First-principles data

When barium tetragermanate-type BaSi₄O₉ (space group P321, No. 150) is calculated with r2SCAN, the magnetic moment is 0.00 μB per atom. When Rb₁₆K₇CrRh₈Cl₄₈ (space group P1, No. 1) is calculated with HSEsol (remark: the magnetic order is undecided), the magnetic moment is 0.04 μB per atom. When Y5Ni6 (space group Cmmm) is calculated with r2SCAN, the magnetic moment is 0.00 μB per atom. When Mn2TiO6 (space group P-31m) is calculated with r2SCAN, the magnetic moment is 0.00 μB per atom. When MgGaAlO₄ (space group P4₁22, No. 91) is calculated with r2SCAN, the magnetic moment is 0.00 μB per atom. We ran PBEsol on Hf₂MnIr (space group Fm3̄m, No. 225) and found that its magnetic moment is 0.00 μB per atom. When MnGe₂Se₄ (space group R3̄m, No. 166) is calculated with r2SCAN+rVV10, the magnetic moment is 0.00 μB per atom. When Pt₅Si₂ (space group C2/c, No. 15) is calculated with r2SCAN, the magnetic moment is 0.00 μB per atom. When HfZr₂Ir (space group I4̄2m, No. 121) is calculated with r2SCAN (remark: the magnetic order is undecided), the magnetic moment is 0.07 μB per atom. When hexagonal zirconium(II) oxide is calculated with PBEsol, the magnetic moment is 0.00 μB per atom. When ordered Ta₀.₂₅Nb₀.₇₅C (space group Cmmm, No. 65) is calculated with PBEsol, the magnetic moment is 0.00 μB per atom. We ran r2SCANh on Ag₁₆Cu₈AsP₇S₃₂ (space group I4̄, No. 82) and found that its magnetic moment is 0.00 μB per atom. When Bi₂InO₄F (space group P2/m, No. 10) is calculated with r2SCAN, the magnetic moment is 0.00 μB per atom. We ran r2SCAN on Pd₄AlSi (space group Pmc2₁, No. 26) and found that its magnetic moment is 0.00 μB per atom. We ran r2SCAN on BeHgGe₂P₄ (space group I4̄, No. 82) and found that its magnetic moment is 0.00 μB per atom. We ran HSEsol on In₈As₇PS₃₂ (space group I4̄, No. 82) and found that its magnetic moment is 0.00 μB per atom. When MgIn (space group P4/mmm) is calculated with r2SCAN, the magnetic moment is 0.00 μB per atom. We ran HSEsol on In₈As₈SeS₃₁ (space group P1, No. 1) and found that its magnetic moment is 0.00 μB per atom. When MnSn₇O₁₆ (space group Immm, No. 71) is calculated with r2SCANh, the magnetic moment is 0.00 μB per atom. We ran r2SCAN on YSb3Te6 (space group R3m) and found that its magnetic moment is 0.00 μB per atom. When Na₁₅Ba₁₂WAs₁₆ (space group P1, No. 1) is calculated with r2SCAN+rVV10, the magnetic moment is 0.00 μB per atom. When PbPd₃P₁₆F₄₈ (space group I4̄m2, No. 119) is calculated with r2SCAN+rVV10 (remark: the magnetic order is undecided), the magnetic moment is 0.03 μB per atom. When Bi8Ge7NbTe20 (space group Cm) is calculated with r2SCAN+rVV10 (remark: the magnetic order is undecided), the magnetic moment is 0.08 μB per atom. When Pb₄Sn₁₁MoTe₁₆ (space group I4/mmm, No. 139) is calculated with r2SCAN+rVV10, the magnetic moment is 0.06 μB per atom. When Ba24Sn7SiO40 (space group I-4m2) is calculated with HSE06, the magnetic moment is 0.00 μB per atom. When NiTeO₄ (space group P2₁/c, No. 14) is calculated with r2SCAN, the magnetic moment is 0.00 μB per atom. We ran r2SCAN+rVV10 on L21 ScNi₂Al and found that its magnetic moment is 0.00 μB per atom. We ran r2SCAN+rVV10 on YCu2ScTe4 (space group I-4) and found that its magnetic moment is 0.00 μB per atom. We ran r2SCAN on HgS2O7 (space group P21/c) and found that its magnetic moment is 0.00 μB per atom. We ran r2SCAN on TmPtCuSi2 (space group P4/nmm) (remark: 4f moments left out) and found that its magnetic moment is 0.00 μB per atom. When Mg₇Hg₈ZnO₁₆ (space group C2/m, No. 12) is calculated with r2SCANh, the magnetic moment is 0.00 μB per atom. We ran r2SCAN+rVV10 on K₂Zn₃SiAs₄ (space group C222, No. 21) and found that its magnetic moment is 0.00 μB per atom.